crystal & symmetry & functional & result \\
\hline
Ba$_2$La$_2$O$_5$ & Pnma & DFT-r2SCAN & flatness of the Wulff construction 1.045; mean specific surface energy of the Wulff polyhedron 0.78 J m-2; formation energy at a particle size of 5 nm -3.084 eV atom⁻¹; Wulff shape sphericity Ψ 0.94 \\
cadmium germanium nitride & Pna2$_1$ & DFT-r2SCAN & flatness of the Wulff construction 1.13; mean specific surface energy of the Wulff polyhedron 1.677 J m-2 \\
tetragonal CeNiTeO6 & P4_2nm & r2SCAN+U & flatness of the Wulff construction 1; mean specific surface energy of the Wulff polyhedron 1.09 J m-2 \\
Sc$_3$ZrO & P4/mmm & DFT-r2SCAN & flatness of the Wulff construction 1; crystal elongation from the Wulff construction 1.01 \\
InAl$_4$Sb$_5$ & Imm2 & r2SCAN+rVV10 & flatness of the Wulff construction 1.036 \\
Mg$_3$WN$_4$ & Pmn2$_1$ & DFT-r2SCAN & flatness of the Wulff construction 1.169; mean specific surface energy of the Wulff polyhedron 1.45 J m-2 \\
Bi$_6$TiO$_8$(PO$_4$)$_2$ & C2 & r2SCAN+rVV10 & flatness of the Wulff construction 1.059; dominant facet family's share of the equilibrium crystal shape (ECS) area 22 %; mean specific surface energy of the Wulff polyhedron 0.86 J m-2 \\
ScAlN$_2$ & Pna2$_1$ & DFT-r2SCAN & flatness of the Wulff construction 1.03; mean specific surface energy of the Wulff polyhedron 2.001 J m-2; formation energy at a particle size of 5 nm -1.528 eV atom⁻¹ \\
Cu2MgSiSe4 & Pmn21 & r2SCAN+rVV10 & flatness of the Wulff construction 1.429; dominant facet family's share of the equilibrium crystal shape (ECS) area 36 %; mean specific surface energy of the Wulff polyhedron 0.47 J m-2 \\
Ag$_2$GeS$_3$ & Cmc2$_1$ & r2SCAN+rVV10 & flatness of the Wulff construction 1.347; dominant facet family's share of the equilibrium crystal shape (ECS) area 36 %; mean specific surface energy of the Wulff polyhedron 0.41 J m-2 \\
Bi2GeO5 & Cmc21 & r2SCAN+rVV10 & flatness of the Wulff construction 1.03 \\
Bi$_5$O$_4$F$_7$ & Aea2 & DFT-r2SCAN & flatness of the Wulff construction 1.2 \\